DFT results

HfO<sub>5</sub>Y<sub>2</sub> (No. 63) by MACE-MPA-0 (machine-learned potential) → heat of formation -3.72 eV per atom
Al<sub>2</sub>S<sub>2</sub>Se (No. 109) by WC → heat of formation -1.03 eV per atom
CaMgS2O8 (P-3m1) by DFT (r2SCAN) → heat of formation -2.28 eV per atom
As<sub>3</sub>CsK (No. 69) by DFT (r2SCAN) → heat of formation -0.57 eV per atom
AgIn<sub>2</sub>NaTe<sub>4</sub> (No. 121) by PET-OMat-S (machine-learned potential) → heat of formation -0.43 eV per atom
Co<sub>2</sub>Ge<sub>2</sub>TiZr<sub>3</sub> (No. 6) by DFT (r2SCAN) → heat of formation -0.56 eV per atom
TaI3Br (C2/m) by r2SCAN+D3(BJ) → heat of formation -0.90 eV per atom
CaPtGe (P21/c) by PET-OMAD-S (machine-learned potential) → heat of formation -0.90 eV per atom
Ni<sub>2</sub>Si<sub>3</sub>SnSr<sub>2</sub> (No. 8) by SOGGA11 (remark: doubtful: it includes the strain energy of another functional's geometry) → heat of formation -0.45 eV per atom
Cu<sub>3</sub>Ga<sub>2</sub>Y (No. 194) by PET-OMAD-S (machine-learned potential) → heat of formation -0.37 eV per atom
wolframite-type gallium tantalate (No. 13) by MACE-MPA-0 (machine-learned potential) → heat of formation -2.60 eV per atom
CuFeO<sub>6</sub>Sb<sub>2</sub> (No. 146) by DFT (r2SCAN) (remark: doubtful: it includes the strain energy of another functional's geometry) → heat of formation -1.33 eV per atom